DFT results

compound & symmetry & case & method & result \\
\hline
half-Heusler HfNiSn & - & (111) facet, NSP calculation & r2SCAN+rVV10 & E$_{surf}$ 2.20 J/m² \\
KScP$_2$O$_7$ & P2$_1$/c, #14 & - & DFT-r2SCAN & total magnetic moment per atom 0.00 μB/atom \\
KAg$_2$Cl$_3$ & P-3m1, #164 & - & r2SCAN+rVV10 & calculated bandgap 2.29 eV \\
Y$_3$Ni$_6$Ga$_2$ & Im-3m, #229 & - & DFT-r2SCAN & modulus of rigidity 57 GPa; E 146 GPa \\
orthorhombic Sr$_2$Ge & Pnma, #62 & - & DFT-HSE06 & calculated smallest direct gap 0.80 eV; density 4.04 g cm⁻³; energy above the convex hull of competing phases -52 meV/atom \\
Ag$_2$CdGeSe$_4$ & I-4, #82 & - & DFT-r2SCAN & density 5.61 g cm⁻³; energy above the convex hull of competing phases -1 meV/atom \\
Ti$_6$MoCo$_5$ & P4/mmm, #123 & - & DFT-r2SCAN & modulus of rigidity 70 GPa; E 182 GPa \\
TcNi & I4$_1$/amd, #141 & (112) facet, NSP calculation & DFT-r2SCAN & work function φ 4.93 eV \\